Calculated properties

1. tetragonal MnCuAs (space group P4/nmm), -3% biaxial strain in the (001) plane: HSE12 (remark: not the ground state; doubtful: it relaxed to a cell whose proportions differ from the given one's by over 8%) average volume per atom 16 Å³/atom
2. monoclinic PtHfSr₂O₆ (space group C2/m), +3% biaxial strain in the (001) plane: r²SCAN average volume per atom 13 Å³/atom
3. cubic TcRbF₆ (space group Fm3̄m), +2% biaxial strain in the (110) plane: r²SCAN (remark: without LO-TO splitting) highest-frequency Γ mode without LO–TO splitting 668 1/cm
4. orthorhombic SnAlMn (space group Pnma), -1.6% biaxial strain in the (001) plane: HSE (remark: without LO-TO splitting) highest-frequency Γ mode without LO–TO splitting 387 1/cm